First-principles data

* alpha-Al2O3, Mg_Al-C_Al, charge +1, spin 1/2, about C1 symmetry: DD-PBE0 on HSE06 geometries total aluminum spin population -0.01 electrons, total carbon spin population 0.00 electrons, total magnesium spin population 0.00 electrons, total oxygen spin population 1.01 electrons
* AlN, Zn_Al-Ca_Al, charge -1, spin 1/2, about Cs symmetry: PBEsol on HSE06 geometries total aluminum spin population 0.02 electrons, total calcium spin population 0.04 electrons, total nitrogen spin population 0.91 electrons, total zinc spin population 0.03 electrons